Computed values

Hf in No. 194, brittle cleavage parallel to the (11-20) crystallographic plane, cleaved between atomic layers spaced 1.60 Å apart by r²SCAN (remark: r2SCAN probably overstates the clean faces' magnetism) -> rigid separation energy (at a rigid opening of 1.4 Å) 2.352 J/m², rigid separation energy (at a rigid opening of 1.9 Å) 3.090 J/m², rigid separation energy (at a rigid opening of 2.6 Å) 3.727 J/m², rigid separation energy (at a rigid opening of 3.6 Å) 4.142 J/m², rigid separation energy (rigidly separated, far apart) 4.346 J/m²
Rh in Fm-3m, cleavage through a sheet of Ir on Rh sites in the (111) plane, 4.0 Ir per nm² or 1 per 4 primitive cells of the plane, neutral cell, cut between atomic planes 2.19 Å apart by r²SCAN -> rigid separation energy (rigidly separated, far apart) 4.698 J/m²
Cu in No. 225, cleavage along a (111) plane doped with Bi at Cu sites, 1 Bi per 2 primitive in-plane unit cells (planar density 9.04 × 10¹⁴ cm⁻²), electrically neutral cell, fracture plane between layers initially 2.06 Å apart by r²SCAN (remark: the guests by themselves already part the crystal) -> rigid separation energy (at a rigid opening of 2.2 Å) 0.834 J/m², rigid separation energy (rigidly separated, far apart) 0.959 J/m²
Ga2O3 in No. 12, brittle cleavage parallel to the (111) crystallographic plane, beta gallium oxide type, a longest, b shortest, beta = 104 deg, two oxygen-terminated faces formed by separating atomic layers originally 1.16 Å apart by r²SCAN -> rigid separation energy (at a rigid opening of 1.4 Å) 3.302 J/m², rigid separation energy (at a rigid opening of 1.9 Å) 3.727 J/m², rigid separation energy (at a rigid opening of 2.6 Å) 3.969 J/m², rigid separation energy (at a rigid opening of 3.6 Å) 4.065 J/m², rigid separation energy (rigidly separated, far apart) 4.093 J/m²